Computed values

1. Mg₃La₄Ag in No. 123, neutral La monovacancy (8-fold site), 32-site supercell: DFT-HSE06 electronic density of states near the Fermi level (within about 0.4 eV) 0.878 states/eV per atom
2. α-Ta2C in P-3m1, Pb substituting for Ta, 1 in 18: DFT-PBEsol electronic density of states near the Fermi level (within about 0.4 eV) 0.303 states/eV per atom
3. AsSeCl in No. 11, 2D slab, 1L nanosheet: HSE06+D3 calculated electronic band gap 1.83 eV
4. ordered InP₀.₅As₀.₅ (110) in No. 123, thickness t = 8.3 Å: PBEsol+D3(BJ) electronic density of states near the Fermi level (within about 0.2 eV) 0.719 states/eV per atom
5. Y₃Ag₂In (101) in No. 123, thickness t = 13.7 Å: TM (remark: doubtful: it includes the strain energy of another functional's geometry) surface energy 1.43 J/m²
6. La₃Rh₂Pt₇ in No. 12, neutral Pt monovacancy (6-fold site), 36-site supercell: DFT-PBEsol electronic density of states near the Fermi level (within about 0.4 eV) 0.769 states/eV per atom
7. Pt₅AlSn in No. 123, neutral H interstitial, 28-site supercell: DFT-r2SCAN electronic density of states near the Fermi level (within about 0.4 eV) 0.369 states/eV per atom
8. isokite (CaMgPO₄F): DFT-r2SCAN unit cell dimension a 6.516 Å, b-axis lattice constant 8.733 Å, c-axis length 6.917 Å
9. LaIrSiN in P4/nmm, O substituting for N, 1 in 8: MACE-MPA-0 (machine-learned potential) substitution energy -2.83 eV
10. Pb2TiSnO6 in R3, In substituting for Pb (site 2 of 2), 1 in 8: DFT-r2SCAN (remark: doubtful: a label or description may not fit the structure that was computed) substitution energy 1.36 eV
11. PtAg₂Cu₃ (112̄0) in No. 160, thickness t = 8.1 Å: EAM (force field) surface energy 1.56 J/m²
12. UIr₃ in No. 221: DFT-r2SCAN enthalpy of formation -0.66 eV atom⁻¹
13. La₃Ir₄P₄ in No. 71, neutral N interstitial, 33-site supercell: vdW-DF2 electronic density of states near the Fermi level (within about 0.4 eV) 0.414 states/eV per atom
14. 2H-NbTe₂ in No. 194, neutral Te on the Nb site, Te-rich case, periodic cell with 24 atoms: HSE06+D3(BJ) (remark: doubtful: it includes the strain energy of another functional's geometry) formation energy 0.85 eV
15. W₃Cr₂ (110) in No. 123, thickness t = 6.4 Å: DFT-PBEsol electronic density of states near the Fermi level (within about 0.2 eV) 0.986 states/eV per atom
16. Nb3W9S17ClTe6 in P31m: DFT-r2SCAN electronic density of states near the Fermi level (within about 0.4 eV) 0.226 states/eV per atom
17. In₃BN₄ in No. 186: DFT-HSE06 enthalpy of formation -0.01 eV atom⁻¹
18. Pt₂Cu, (0001)-cut slab, ~13 Å thick: DFT (LDA) (remark: doubtful) electronic density of states near the Fermi level (within about 0.2 eV) 1.048 states/eV per atom
19. Ag₄SiSe₄ (010) in No. 8, thickness t = 13.2 Å: vdW-DF-cx calculated electronic band gap 0.00 eV
20. IrSn₂ in No. 225, Sn-site Be, doped with 3.12% beryllium: DFT-r2SCAN unit cell dimension a 6.345 Å, ⟨dNN⟩ (dopant site, 4-fold coordination) 2.724 Å, change in average atomic volume -0.972 %
21. YHBr₂ in No. 160, neutral native H interstitial, 28-site supercell: PBE0 (remark: doubtful: a hybrid seldom loses a moment, so this one has probably kept a false state from its start) calculated max. energy gap near EF 4.922 eV, calculated HOMO-LUMO gap 0.000 eV, total magnetic moment per cell 0.000 μB, largest local magnetic moment (spin contribution) 0.000 μB
22. Ca3Mg7Ag4 in C2/m, In substituting for Mg (site 2 of 4), 1 in 21: r2SCAN+SOC (remark: doubtful: it includes the strain energy of another functional's geometry) substitution energy -0.50 eV
23. ZrS₂I₂, 2D slab: HSE12 E_vac − E_CBM 4.23 eV
24. W₃Sn in No. 223: r2SCAN-L enthalpy of formation 0.40 eV atom⁻¹